First-principles data

homogeneous gas-phase protolytic reaction between RhCl3 and HBr producing RhBrCl2 and HCl by transition-state theory with Eckart tunneling on CCSD(T)//ωB97X-D3(BJ) (remark: the same calculation in ωB97M-V missed its lab check on rates; a ground state's spin is unsure; overstated, as the saddle lies below the reactants; its basis overbinds saddles with such heavy atoms, so the barrier is probably too low) -> common logarithm of the high-pressure limiting rate coefficient in cm³ molecule⁻¹ s⁻¹ at 100 °C -10.5, common logarithm of the high-pressure limiting rate coefficient in cm³ molecule⁻¹ s⁻¹ at 200 °C -11.0, common logarithm of the high-pressure limiting rate coefficient in cm³ molecule⁻¹ s⁻¹ at 300 °C -11.4, common logarithm of the high-pressure limiting rate coefficient in cm³ molecule⁻¹ s⁻¹ at 400 °C -11.5
the gas-phase protolysis Ir(MeCp)(chd) + HBr → Ir(chd)Br + MeCpH, MeCpH: 1-methylcyclopentadiene, chd: 1,3-cyclohexadiene by transition-state theory with Eckart tunneling on PW6B95-D3(BJ)//ωB97X-D3(BJ) (remark: the same calculation in ωB97M-V missed its lab check on rates) -> common logarithm of the high-pressure limiting rate coefficient in cm³ molecule⁻¹ s⁻¹ at 100 °C -26.4, common logarithm of the high-pressure limiting rate coefficient in cm³ molecule⁻¹ s⁻¹ at 200 °C -23.7, common logarithm of the high-pressure limiting rate coefficient in cm³ molecule⁻¹ s⁻¹ at 300 °C -22.0, common logarithm of the high-pressure limiting rate coefficient in cm³ molecule⁻¹ s⁻¹ at 400 °C -20.7
vapor-phase conversion of RhH(PF3)3 into RhH2(OH)(PF3)3 via H2O oxidative addition by transition-state theory with Eckart tunneling on r2SCAN-D4//ωB97X-D3(BJ) (remark: the same calculation in ωB97M-V missed its lab check on rates; may be far slower at low pressure) -> common logarithm of the high-pressure limiting rate coefficient in cm³ molecule⁻¹ s⁻¹ at 100 °C -28.1, common logarithm of the high-pressure limiting rate coefficient in cm³ molecule⁻¹ s⁻¹ at 200 °C -25.1, common logarithm of the high-pressure limiting rate coefficient in cm³ molecule⁻¹ s⁻¹ at 300 °C -23.1, common logarithm of the high-pressure limiting rate coefficient in cm³ molecule⁻¹ s⁻¹ at 400 °C -21.6
vapor-phase conversion of RuCl4 into RuH(OH)Cl4 via H2O oxidative addition by transition-state theory with Eckart tunneling on r2SCAN-D4//ωB97X-D3(BJ) (remark: the same calculation in ωB97M-V missed its lab check on rates; a ground state's spin is unsure; spin-contaminated; needs a change of spin, so may be far slower; may be far slower at low pressure; a path in another spin may be far faster) -> triplet-channel log₁₀[k∞(100 °C)/(cm³ molecule⁻¹ s⁻¹)] -39.9, triplet-channel log₁₀[k∞(200 °C)/(cm³ molecule⁻¹ s⁻¹)] -33.8, triplet-channel log₁₀[k∞(300 °C)/(cm³ molecule⁻¹ s⁻¹)] -29.7, triplet-channel log₁₀[k∞(400 °C)/(cm³ molecule⁻¹ s⁻¹)] -26.9
homogeneous gas-phase protolytic reaction between TaBr4Cl and HCl producing TaBr3Cl2 and HBr by transition-state theory with Eckart tunneling on PW6B95-D3(BJ)//ωB97X-D3(BJ) (remark: the same calculation in ωB97M-V missed its lab check on rates) -> common logarithm of the high-pressure limiting rate coefficient in cm³ molecule⁻¹ s⁻¹ at 100 °C -15.5, common logarithm of the high-pressure limiting rate coefficient in cm³ molecule⁻¹ s⁻¹ at 200 °C -15.0, common logarithm of the high-pressure limiting rate coefficient in cm³ molecule⁻¹ s⁻¹ at 300 °C -14.6, common logarithm of the high-pressure limiting rate coefficient in cm³ molecule⁻¹ s⁻¹ at 400 °C -14.3
homogeneous gas-phase protolytic reaction between GeCl4 and H2O2 producing GeCl3OOH and HCl by transition-state theory with Eckart tunneling on PW6B95-D3(BJ)//ωB97X-D3(BJ) (remark: the same calculation in ωB97M-V missed its lab check on rates) -> common logarithm of the high-pressure limiting rate coefficient in cm³ molecule⁻¹ s⁻¹ at 100 °C -27.3, common logarithm of the high-pressure limiting rate coefficient in cm³ molecule⁻¹ s⁻¹ at 200 °C -24.4, common logarithm of the high-pressure limiting rate coefficient in cm³ molecule⁻¹ s⁻¹ at 300 °C -22.5, common logarithm of the high-pressure limiting rate coefficient in cm³ molecule⁻¹ s⁻¹ at 400 °C -21.1
gas-phase oxidative addition Mo(EtCp)2 + NH3 → MoH(EtCp)2(NH2) by transition-state theory with Eckart tunneling on ωB97M-V//ωB97X-D3(BJ) (remark: this method missed its lab check on rates; needs a change of spin, so may be far slower; another path, which needs no crossing of spins, may set the rate; may be far slower at low pressure) -> log10 of the high-pressure-limit rate constant (cm³ molecule⁻¹ s⁻¹) for the singlet pathway at 100 °C -25.6, log10 of the high-pressure-limit rate constant (cm³ molecule⁻¹ s⁻¹) for the singlet pathway at 200 °C -23.4, log10 of the high-pressure-limit rate constant (cm³ molecule⁻¹ s⁻¹) for the singlet pathway at 300 °C -21.9, log10 of the high-pressure-limit rate constant (cm³ molecule⁻¹ s⁻¹) for the singlet pathway at 400 °C -20.7
gas-phase ligand exchange between WBr5 and SiH(CH3)3 to form WHBr4 and SiBr(CH3)3 by transition-state theory with Eckart tunneling on r2SCAN-D4//ωB97X-D3(BJ) (remark: not checked against measurements; strong spin-orbit coupling is left out) -> common logarithm of the high-pressure limiting rate coefficient in cm³ molecule⁻¹ s⁻¹ at 100 °C -19.6, common logarithm of the high-pressure limiting rate coefficient in cm³ molecule⁻¹ s⁻¹ at 200 °C -18.7, common logarithm of the high-pressure limiting rate coefficient in cm³ molecule⁻¹ s⁻¹ at 300 °C -18.2, common logarithm of the high-pressure limiting rate coefficient in cm³ molecule⁻¹ s⁻¹ at 400 °C -17.8
gas-phase reaction Ru(dmbd)(CO)2 + Si(CH3)(OSiH3)3 → Ru(Si(OSiH3)3)(dmbd)(CH3)(CO)2, second reactant: a molecular model of a methyl; surface modeled: a low-k organosilicate; dmbd: 2,3-dimethylbutadiene by transition-state theory with Eckart tunneling on PW6B95-D3(BJ)//ωB97X-D3(BJ) (remark: not checked against measurements; the pair has a much lower bound form, so the molecule may stay on the site instead; part of the path wasn't followed, so the barrier may be higher) -> common logarithm of the high-pressure limiting rate coefficient in cm³ molecule⁻¹ s⁻¹ at 100 °C -22.7, common logarithm of the high-pressure limiting rate coefficient in cm³ molecule⁻¹ s⁻¹ at 200 °C -21.6, common logarithm of the high-pressure limiting rate coefficient in cm³ molecule⁻¹ s⁻¹ at 300 °C -20.9, common logarithm of the high-pressure limiting rate coefficient in cm³ molecule⁻¹ s⁻¹ at 400 °C -20.4
SiH3N(CH3)2 + Si2Cl6 → SiH3SiCl3 + SiCl3N(CH3)2 (silylation, gas phase) by transition-state theory with Eckart tunneling on r2SCAN-D4//ωB97X-D3(BJ) (remark: not checked against measurements) -> common logarithm of the high-pressure limiting rate coefficient in cm³ molecule⁻¹ s⁻¹ at 100 °C -34.0, common logarithm of the high-pressure limiting rate coefficient in cm³ molecule⁻¹ s⁻¹ at 200 °C -30.3, common logarithm of the high-pressure limiting rate coefficient in cm³ molecule⁻¹ s⁻¹ at 300 °C -27.9, common logarithm of the high-pressure limiting rate coefficient in cm³ molecule⁻¹ s⁻¹ at 400 °C -26.1
gas-phase reaction Ir(hfac)(CO)2 + HI → IrH(hfac)I(CO)2, hfac: hexafluoroacetylacetonate by transition-state theory with Eckart tunneling on PBE0-D3(BJ)//ωB97X-D3(BJ) (remark: the same calculation in ωB97M-V missed its lab check on rates; may be far slower at low pressure) -> common logarithm of the high-pressure limiting rate coefficient in cm³ molecule⁻¹ s⁻¹ at 100 °C -16.8, common logarithm of the high-pressure limiting rate coefficient in cm³ molecule⁻¹ s⁻¹ at 200 °C -16.2, common logarithm of the high-pressure limiting rate coefficient in cm³ molecule⁻¹ s⁻¹ at 300 °C -15.7, common logarithm of the high-pressure limiting rate coefficient in cm³ molecule⁻¹ s⁻¹ at 400 °C -15.4
the gas-phase abstraction HfCl4 + GeH3 → HfCl3 + GeH3Cl by transition-state theory with Eckart tunneling on r2SCAN-D4//ωB97X-D3(BJ) (remark: not checked against measurements; a lower saddle may exist; strong spin-orbit coupling is left out) -> common logarithm of the high-pressure limiting rate coefficient in cm³ molecule⁻¹ s⁻¹ at 100 °C -23.8, common logarithm of the high-pressure limiting rate coefficient in cm³ molecule⁻¹ s⁻¹ at 200 °C -21.6, common logarithm of the high-pressure limiting rate coefficient in cm³ molecule⁻¹ s⁻¹ at 300 °C -20.1, common logarithm of the high-pressure limiting rate coefficient in cm³ molecule⁻¹ s⁻¹ at 400 °C -19.0
the gas-phase silylation Ir(hfac)(CO)2 + Si2H6 → Ir(SiH3)(CO)2 + SiH3OC(CF3)(CHC(CF3)(O)), hfac: hexafluoroacetylacetonate by transition-state theory with Eckart tunneling on r2SCAN-D4//ωB97X-D3(BJ) (remark: not checked against measurements) -> common logarithm of the high-pressure limiting rate coefficient in cm³ molecule⁻¹ s⁻¹ at 100 °C -25.0, common logarithm of the high-pressure limiting rate coefficient in cm³ molecule⁻¹ s⁻¹ at 200 °C -22.9, common logarithm of the high-pressure limiting rate coefficient in cm³ molecule⁻¹ s⁻¹ at 300 °C -21.5, common logarithm of the high-pressure limiting rate coefficient in cm³ molecule⁻¹ s⁻¹ at 400 °C -20.5
the gas-phase reaction Ru(C2H5)Cp(CO)2 + SiF(OH)(OSiH3)2 → Ru(OSiF(OSiH3)2)Cp(CO)2 + C2H6, second reactant: a molecular model of a silanol beside a fluoride; surface modeled: silica by transition-state theory with Eckart tunneling on ωB97M-V//ωB97X-D3(BJ) (remark: not checked against measurements; one step's saddle wasn't found in DFT) -> common logarithm of the high-pressure limiting rate coefficient in cm³ molecule⁻¹ s⁻¹ at 100 °C -32.6, common logarithm of the high-pressure limiting rate coefficient in cm³ molecule⁻¹ s⁻¹ at 200 °C -29.4, common logarithm of the high-pressure limiting rate coefficient in cm³ molecule⁻¹ s⁻¹ at 300 °C -27.3, common logarithm of the high-pressure limiting rate coefficient in cm³ molecule⁻¹ s⁻¹ at 400 °C -25.7
gas-phase protonolysis Nb(N(CH3)2)5 + H2O2 → Nb(N(CH3)2)4(OOH) + HN(CH3)2 by transition-state theory with Eckart tunneling on ωB97M-V//ωB97X-D3(BJ) (remark: this method missed its lab check on rates; part of the path wasn't followed, so the barrier may be higher; overstated, as the saddle lies below the reactants) -> common logarithm of the high-pressure limiting rate coefficient in cm³ molecule⁻¹ s⁻¹ at 100 °C -11.4, common logarithm of the high-pressure limiting rate coefficient in cm³ molecule⁻¹ s⁻¹ at 200 °C -12.2, common logarithm of the high-pressure limiting rate coefficient in cm³ molecule⁻¹ s⁻¹ at 300 °C -12.7, common logarithm of the high-pressure limiting rate coefficient in cm³ molecule⁻¹ s⁻¹ at 400 °C -13.0
gas-phase oxygen transfer Rh(hfac)(CO)2 + N2O → RhO(hfac)(CO)2 + N2, hfac: hexafluoroacetylacetonate by transition-state theory with Eckart tunneling on PW6B95-D3(BJ)//ωB97X-D3(BJ) (remark: the same calculation in ωB97M-V missed its lab check on rates; needs a change of spin, so may be far slower; a path in another spin may be far faster; a far lower saddle may exist) -> triplet-channel log₁₀[k∞(100 °C)/(cm³ molecule⁻¹ s⁻¹)] -45.8, triplet-channel log₁₀[k∞(200 °C)/(cm³ molecule⁻¹ s⁻¹)] -38.8, triplet-channel log₁₀[k∞(300 °C)/(cm³ molecule⁻¹ s⁻¹)] -34.3, triplet-channel log₁₀[k∞(400 °C)/(cm³ molecule⁻¹ s⁻¹)] -31.0
gas-phase ligand exchange between NbBr5 and SiH2I2 to form NbBr4I and SiH2BrI by transition-state theory with Eckart tunneling on r2SCAN-D4//ωB97X-D3(BJ) (remark: not checked against measurements) -> common logarithm of the high-pressure limiting rate coefficient in cm³ molecule⁻¹ s⁻¹ at 100 °C -26.3, common logarithm of the high-pressure limiting rate coefficient in cm³ molecule⁻¹ s⁻¹ at 200 °C -24.1, common logarithm of the high-pressure limiting rate coefficient in cm³ molecule⁻¹ s⁻¹ at 300 °C -22.6, common logarithm of the high-pressure limiting rate coefficient in cm³ molecule⁻¹ s⁻¹ at 400 °C -21.6
homogeneous gas-phase protolytic reaction between SiH2ClCH3 and H2 producing SiH3Cl and CH4 by transition-state theory with Eckart tunneling on CCSD(T)//ωB97X-D3(BJ) (remark: the same calculation in ωB97M-V missed its lab check on rates) -> common logarithm of the high-pressure limiting rate coefficient in cm³ molecule⁻¹ s⁻¹ at 100 °C -52.3, common logarithm of the high-pressure limiting rate coefficient in cm³ molecule⁻¹ s⁻¹ at 200 °C -44.0, common logarithm of the high-pressure limiting rate coefficient in cm³ molecule⁻¹ s⁻¹ at 300 °C -38.5, common logarithm of the high-pressure limiting rate coefficient in cm³ molecule⁻¹ s⁻¹ at 400 °C -34.6
Rh(Me-amd)(CO)2(g) + Br(g) → Rh(CH3NC(CH2)NCH3)(CO)2(g) + HBr(g), Me-amd: N,N'-dimethylacetamidinate by transition-state theory with Eckart tunneling on PBE0-D3(BJ)//ωB97X-D3(BJ) (remark: not checked against measurements; the pair may be trapped as a complex) -> common logarithm of the high-pressure limiting rate coefficient in cm³ molecule⁻¹ s⁻¹ at 100 °C -15.3, common logarithm of the high-pressure limiting rate coefficient in cm³ molecule⁻¹ s⁻¹ at 200 °C -14.7, common logarithm of the high-pressure limiting rate coefficient in cm³ molecule⁻¹ s⁻¹ at 300 °C -14.2, common logarithm of the high-pressure limiting rate coefficient in cm³ molecule⁻¹ s⁻¹ at 400 °C -13.8
homogeneous gas-phase protolytic reaction between Ti(OH)2Br2 and H2O producing Ti(OH)3Br and HBr by transition-state theory with Eckart tunneling on PW6B95-D3(BJ)//ωB97X-D3(BJ) (remark: the same calculation in ωB97M-V missed its lab check on rates) -> common logarithm of the high-pressure limiting rate coefficient in cm³ molecule⁻¹ s⁻¹ at 100 °C -17.6, common logarithm of the high-pressure limiting rate coefficient in cm³ molecule⁻¹ s⁻¹ at 200 °C -16.8, common logarithm of the high-pressure limiting rate coefficient in cm³ molecule⁻¹ s⁻¹ at 300 °C -16.2, common logarithm of the high-pressure limiting rate coefficient in cm³ molecule⁻¹ s⁻¹ at 400 °C -15.8
gas-phase reaction Hf(CH3O)(MeCp)2(CH3) + cyclo[NHSiH2NHSiH2] → Hf(NHSiH2NHSiH2(cyclo[C(CH3)CHCHCHCH]))(CH3O)(MeCp)(CH3), second reactant: a molecular model of a silazane ring of two Si; surface modeled: silicon nitride by transition-state theory with Eckart tunneling on r2SCAN-D4//ωB97X-D3(BJ) (remark: not checked against measurements; another of the model's groups binds in the highest saddle, which may lie too low; a structure keeps a stray imaginary mode; part of the path wasn't followed, so the barrier may be higher) -> common logarithm of the high-pressure limiting rate coefficient in cm³ molecule⁻¹ s⁻¹ at 100 °C -27.5, common logarithm of the high-pressure limiting rate coefficient in cm³ molecule⁻¹ s⁻¹ at 200 °C -25.2, common logarithm of the high-pressure limiting rate coefficient in cm³ molecule⁻¹ s⁻¹ at 300 °C -23.6, common logarithm of the high-pressure limiting rate coefficient in cm³ molecule⁻¹ s⁻¹ at 400 °C -22.5
the gas-phase ligand exchange Si(OCH3)4 + Zn(C2H5)2 → Si(CH2CH3)(OCH3)3 + Zn(C2H5)(CH3O) by transition-state theory with Eckart tunneling on PW6B95-D3(BJ)//ωB97X-D3(BJ) (remark: not checked against measurements) -> common logarithm of the high-pressure limiting rate coefficient in cm³ molecule⁻¹ s⁻¹ at 100 °C -27.0, common logarithm of the high-pressure limiting rate coefficient in cm³ molecule⁻¹ s⁻¹ at 200 °C -24.8, common logarithm of the high-pressure limiting rate coefficient in cm³ molecule⁻¹ s⁻¹ at 300 °C -23.3, common logarithm of the high-pressure limiting rate coefficient in cm³ molecule⁻¹ s⁻¹ at 400 °C -22.3
protonolysis channel of the gas-phase MoI4 + (CH3)2NNH2 reaction leading to Mo(CH3N(CH3)NH)I3 + HI by transition-state theory with Eckart tunneling on ωB97M-V//ωB97X-D3(BJ) (remark: this method missed its lab check on rates; overstated, as the saddle lies below the reactants) -> common logarithm of the high-pressure limiting rate coefficient in cm³ molecule⁻¹ s⁻¹ at 100 °C -15.5, common logarithm of the high-pressure limiting rate coefficient in cm³ molecule⁻¹ s⁻¹ at 200 °C -15.5, common logarithm of the high-pressure limiting rate coefficient in cm³ molecule⁻¹ s⁻¹ at 300 °C -15.5, common logarithm of the high-pressure limiting rate coefficient in cm³ molecule⁻¹ s⁻¹ at 400 °C -15.4
the gas-phase insertion TaH3Cp2 + SiHCl → TaH2(SiH2Cl)Cp2 by transition-state theory with Eckart tunneling on r2SCAN-D4//ωB97X-D3(BJ) (remark: the same calculation in ωB97M-V missed its lab check on rates; in ωB97M-V at 300 °C it's limited by collisions, so only an upper bound; overstated, as the saddle lies below the reactants; may be far slower at low pressure) -> common logarithm of the high-pressure limiting rate coefficient in cm³ molecule⁻¹ s⁻¹ at 100 °C -9.5, common logarithm of the high-pressure limiting rate coefficient in cm³ molecule⁻¹ s⁻¹ at 200 °C -9.5, common logarithm of the high-pressure limiting rate coefficient in cm³ molecule⁻¹ s⁻¹ at 300 °C -9.4, common logarithm of the high-pressure limiting rate coefficient in cm³ molecule⁻¹ s⁻¹ at 400 °C -9.4
homogeneous gas-phase protolytic reaction between GeCl2F2 and HF producing GeClF3 and HCl by transition-state theory with Eckart tunneling on PBE0-D3(BJ)//ωB97X-D3(BJ) (remark: the same calculation in ωB97M-V missed its lab check on rates) -> common logarithm of the high-pressure limiting rate coefficient in cm³ molecule⁻¹ s⁻¹ at 100 °C -25.9, common logarithm of the high-pressure limiting rate coefficient in cm³ molecule⁻¹ s⁻¹ at 200 °C -23.2, common logarithm of the high-pressure limiting rate coefficient in cm³ molecule⁻¹ s⁻¹ at 300 °C -21.4, common logarithm of the high-pressure limiting rate coefficient in cm³ molecule⁻¹ s⁻¹ at 400 °C -20.1
the gas-phase protolysis Ru(MeCp)2 + HCOOH → Ru(HCOO)(MeCp) + MeCpH, MeCpH: 1-methylcyclopentadiene by transition-state theory with Eckart tunneling on r2SCAN-D4//ωB97X-D3(BJ) (remark: the same calculation in ωB97M-V missed its lab check on rates) -> common logarithm of the high-pressure limiting rate coefficient in cm³ molecule⁻¹ s⁻¹ at 100 °C -35.8, common logarithm of the high-pressure limiting rate coefficient in cm³ molecule⁻¹ s⁻¹ at 200 °C -31.1, common logarithm of the high-pressure limiting rate coefficient in cm³ molecule⁻¹ s⁻¹ at 300 °C -28.1, common logarithm of the high-pressure limiting rate coefficient in cm³ molecule⁻¹ s⁻¹ at 400 °C -25.9
the gas-phase silylation VOCl3 + SiHCl3 → VO(SiCl3)Cl2 + HCl by transition-state theory with Eckart tunneling on ωB97M-V//ωB97X-D3(BJ) (remark: not checked against measurements) -> common logarithm of the high-pressure limiting rate coefficient in cm³ molecule⁻¹ s⁻¹ at 100 °C -38.8, common logarithm of the high-pressure limiting rate coefficient in cm³ molecule⁻¹ s⁻¹ at 200 °C -33.7, common logarithm of the high-pressure limiting rate coefficient in cm³ molecule⁻¹ s⁻¹ at 300 °C -30.3, common logarithm of the high-pressure limiting rate coefficient in cm³ molecule⁻¹ s⁻¹ at 400 °C -27.9
homogeneous gas-phase protolytic reaction between SiClI(CH3)2 and HI producing SiClI2CH3 and CH4 by transition-state theory with Eckart tunneling on ωB97M-V//ωB97X-D3(BJ) (remark: this method missed its lab check on rates) -> common logarithm of the high-pressure limiting rate coefficient in cm³ molecule⁻¹ s⁻¹ at 100 °C -40.2, common logarithm of the high-pressure limiting rate coefficient in cm³ molecule⁻¹ s⁻¹ at 200 °C -34.7, common logarithm of the high-pressure limiting rate coefficient in cm³ molecule⁻¹ s⁻¹ at 300 °C -31.0, common logarithm of the high-pressure limiting rate coefficient in cm³ molecule⁻¹ s⁻¹ at 400 °C -28.4
gas-phase ligand exchange between ZrCl4 and SiF4 to form ZrCl3F and SiClF3 by transition-state theory with Eckart tunneling on PBE0-D3(BJ)//ωB97X-D3(BJ) (remark: not checked against measurements; part of the path wasn't followed, so the barrier may be higher) -> common logarithm of the high-pressure limiting rate coefficient in cm³ molecule⁻¹ s⁻¹ at 100 °C -23.8, common logarithm of the high-pressure limiting rate coefficient in cm³ molecule⁻¹ s⁻¹ at 200 °C -21.7, common logarithm of the high-pressure limiting rate coefficient in cm³ molecule⁻¹ s⁻¹ at 300 °C -20.3, common logarithm of the high-pressure limiting rate coefficient in cm³ molecule⁻¹ s⁻¹ at 400 °C -19.3
B(CH3)3 + SiH3N(CH3)2 → B(CH3)2(N(CH3)2) + SiH3CH3 ligand-transfer reaction in the gas phase by transition-state theory with Eckart tunneling on CCSD(T)//ωB97X-D3(BJ) (remark: not checked against measurements) -> common logarithm of the high-pressure limiting rate coefficient in cm³ molecule⁻¹ s⁻¹ at 100 °C -29.4, common logarithm of the high-pressure limiting rate coefficient in cm³ molecule⁻¹ s⁻¹ at 200 °C -26.7, common logarithm of the high-pressure limiting rate coefficient in cm³ molecule⁻¹ s⁻¹ at 300 °C -24.9, common logarithm of the high-pressure limiting rate coefficient in cm³ molecule⁻¹ s⁻¹ at 400 °C -23.6
homogeneous gas-phase protolytic reaction between Ga(C2H5)(NH2)2 and NH3 producing Ga(NH2)3 and C2H6 by transition-state theory with Eckart tunneling on PBE0-D3(BJ)//ωB97X-D3(BJ) (remark: the same calculation in ωB97M-V missed its lab check on rates) -> common logarithm of the high-pressure limiting rate coefficient in cm³ molecule⁻¹ s⁻¹ at 100 °C -26.6, common logarithm of the high-pressure limiting rate coefficient in cm³ molecule⁻¹ s⁻¹ at 200 °C -24.1, common logarithm of the high-pressure limiting rate coefficient in cm³ molecule⁻¹ s⁻¹ at 300 °C -22.3, common logarithm of the high-pressure limiting rate coefficient in cm³ molecule⁻¹ s⁻¹ at 400 °C -21.0
abstraction IrH(PF3)4(g) + Cl(g) → Ir(PF3)4(g) + HCl(g) by transition-state theory with Eckart tunneling on PW6B95-D3(BJ)//ωB97X-D3(BJ) (remark: not checked against measurements; in ωB97M-V at 300 °C it's limited by collisions, so only an upper bound; overstated, as the saddle lies below the reactants; strong spin-orbit coupling is left out) -> common logarithm of the high-pressure limiting rate coefficient in cm³ molecule⁻¹ s⁻¹ at 100 °C -9.4, common logarithm of the high-pressure limiting rate coefficient in cm³ molecule⁻¹ s⁻¹ at 200 °C -9.4, common logarithm of the high-pressure limiting rate coefficient in cm³ molecule⁻¹ s⁻¹ at 300 °C -9.3, common logarithm of the high-pressure limiting rate coefficient in cm³ molecule⁻¹ s⁻¹ at 400 °C -9.3